{"formula": "ordered Ba0.5Sr0.5Te", "sg": "P4/mmm, #123", "case": "(110) surface, 10.2 Å thick layer", "xc": "MS0", "ionization potential [eV]": 4.48}
{"formula": "RhHg2", "sg": "P4/mmm", "case": "Zn substituting for Hg, 1 in 16", "xc": "r2SCAN", "density of states within about 0.4 eV of the Fermi level [states/eV per atom]": 0.378}
{"formula": "Hf4CuGa", "sg": "P4/mcc", "case": "(101) surface, 8.1 Å film", "xc": "PBEsol", "density of states within about 0.2 eV of the Fermi level [states/eV per atom]": 0.986}
{"formula": "NiSrF6", "sg": "R-3m, #166", "case": "(11-20) surface, 10.7 Å thick layer", "xc": "HISS", "remark": "doubtful: it includes the strain energy of another functional's geometry", "surface energy [J/m²]": 0.21}
{"formula": "ordered Cd0.6Zn0.4Se0.4Te0.6", "sg": "Imm2, #44", "case": "(100) surface, 8.7 Å thick layer", "xc": "MS-B86bl", "remark": "doubtful: it includes the strain energy of another functional's geometry", "surface energy [J/m²]": 0.14}
{"formula": "ordered In0.6Al0.4P0.8As0.2", "sg": "Imm2, #44", "xc": "PET-MAD-S 1.6 (machine-learned potential)", "remark": "without LO-TO splitting", "top optical phonon [cm⁻¹]": 428}
{"formula": "RuSc2Mg3", "sg": "P4/mmm, #123", "xc": "r2SCAN+rVV10", "density of states within about 0.4 eV of the Fermi level [states/eV per atom]": 0.417}
{"formula": "GaPd2Mg", "sg": "P4/mmm, #123", "case": "neutral Mg antisite on the Pd site, periodic cell with 32 atoms", "xc": "r2SCAN+rVV10", "density of states within about 0.4 eV of the Fermi level [states/eV per atom]": 0.359}